Computed values

When orthorhombic La₃Ag (space group Imm2, no. 44) is calculated with r2SCAN meta-GGA, the formation energy is -0.1 eV per atom.

We ran r2SCAN+rVV10 on monoclinic La₆Ge₂SbTe₃ (space group C2/m, no. 12) and found that its formation energy is -1.6 eV per atom.

When tetragonal Cs₂NpO₄ (space group I4/mmm, no. 139) is calculated with r2SCAN+U, the formation energy is -2.6 eV per atom. In the lab, it shows a formation enthalpy of -1788.1 kJ/mol (298.15 K).

When rhombohedral Ba₆Sr₁₂Ca (space group R-3, no. 148) is calculated with r2SCAN meta-GGA, the formation energy is 0.0 eV per atom.

We ran r2SCAN meta-GGA on tetragonal HfTiAuIn (space group P4mm, no. 99) and found that its formation energy is -0.3 eV per atom.

When monoclinic C₆H₁₄Mo₂N₂O₈S₄Zn (space group P2₁, no. 4) is calculated with r2SCAN+rVV10, the formation energy is -0.8 eV per atom.

When MgZn12 (space group I4/mmm) is calculated with r2SCAN meta-GGA, the formation energy is 0.0 eV per atom.

When triclinic C₃₂H₄₀N₂O₄ (space group P1, no. 1) is calculated with r2SCAN+rVV10, the formation energy is -0.2 eV per atom.

We ran r2SCAN+U on tetragonal MgNi₂O₄ (space group I4₁/a, no. 88) and found that its formation energy is -1.6 eV per atom.

When trigonal Y₄ZrSi₃ (space group P-31m, no. 162) is calculated with r2SCAN meta-GGA, the formation energy is -0.8 eV per atom.

When Rb2SbBr6 (space group Fm-3m) is calculated with r2SCAN+rVV10, the formation energy is -1.3 eV per atom.

When C16H15N3 (space group P-1) is calculated with r2SCAN+rVV10, the formation energy is 0.0 eV per atom.

When orthorhombic La₅CoIrAu₂ (space group Cmc2₁, no. 36) is calculated with r2SCAN meta-GGA, the formation energy is -0.6 eV per atom.

When Pd2Cu2Sb (space group R-3m) is calculated with r2SCAN meta-GGA, the formation energy is -0.2 eV per atom.

When triclinic Tl₂(HF₂)₂F (space group P-1, no. 2) is calculated with r2SCAN meta-GGA, the formation energy is -1.8 eV per atom.

When AgRuCl6 (space group R-3) is calculated with r2SCAN meta-GGA, the formation energy is -0.7 eV per atom.

We ran r2SCAN+rVV10 on monoclinic AgZrBr₆ (space group C2/m, no. 12) and found that its formation energy is -1.1 eV per atom.

We ran r2SCAN meta-GGA on monoclinic Pt₂Cu₂ZnGa₂ (space group C2/m, no. 12) and found that its formation energy is -0.4 eV per atom.

We ran r2SCAN meta-GGA on CaPdAl (space group Pnma) and found that its formation energy is -0.8 eV per atom.

We ran r2SCAN meta-GGA on CeCoSb2 (space group P4/nmm) and found that its formation energy is -0.7 eV per atom.

We ran r2SCAN meta-GGA on tetragonal K₃AuO₂ (space group P4₂/mnm, no. 136) and found that its formation energy is -1.2 eV per atom.

When orthorhombic AgTaS₃ (space group Pnma, no. 62) is calculated with r2SCAN meta-GGA, the formation energy is -0.8 eV per atom.

When rhombohedral HfTi₂Fe₉ (space group R-3m, no. 166) is calculated with r2SCAN meta-GGA, the formation energy is -0.1 eV per atom.

We ran r2SCAN+rVV10 on tetragonal Fr₂TeBr₄Cl₂ (space group I4/mmm, no. 139) and found that its formation energy is -1.3 eV per atom.